Computed values

Within r²SCAN+D3(BJ), a (1 0 0) slab of Al3P2As (Pmn2_1) (3.9 Å slab) is found to have a conduction band minimum below the vacuum level of 3.67 eV.
Within r²SCAN, copper zinc sulfide (CuZnS2) (P3m1) is found to have a N(E) within ~0.2 eV of EF of 0.499 states/eV per atom.
Within WC, P_C in Ti5C2N3 (C2/m) (substitution level 1/6) is found to have a N(E) within ~0.4 eV of EF of 0.351 states/eV per atom.
Within r²SCAN+rVV10, Sn_Mo in tungsten molybdenum tantalum nitride (WMo2TaN4) (P-6m2) (substitution level 1/8) is found to have a N(E) within ~0.4 eV of EF of 0.299 states/eV per atom.
Within vdW-DF-C09, a (1 1 0) slab of half-Heusler SnAuSc (4.5 Å slab) is found to have a conduction band minimum below the vacuum level of 3.59 eV.
B2NP (P3m1) was studied in GGA-PBE (remark: doubtful: it includes the strain energy of another functional's geometry), where its formation energy equals -0.25 eV per atom.
Within optB88-vdW, Zr2HfS2Se2Te2 (C2) is found to have a N(E) within ~0.4 eV of EF of 0.138 states/eV per atom.
Within GGA-PBEsol, a (11-20) slab of 2H-AlP (3.9 Å slab) is found to have a specific surface energy of 0.79 J/m².
Within rSCAN, a nanosheet of Ge2P2Te (P-3m1) (1L nanosheet) is found to have a WF of 5.06 eV.
W_Mo (3-fold site) in hafnium molybdenum carbide (Hf2Mo2C3) (R3m) (substitution level 1/8) was studied in MACE-MPA-0 (machine-learned potential), where its substitution energy equals 0.12 eV.
A (10-11) slab of In (R-3m) (8.6 Å slab) was studied in PW91 (remark: doubtful: it includes the strain energy of another functional's geometry), where its specific surface energy equals 0.28 J/m². Experiment gives In (I4/mmm) a mean surface energy of 0.63 J/m² (generally measured just below melting point).
Ta_Sn in lead tin titanium oxide (Pb2SnTiO6) (P4mm) (substitution level 1/4) was studied in PET-OMat-S+D3(BJ) (machine-learned potential), where its substitution energy equals -4.21 eV.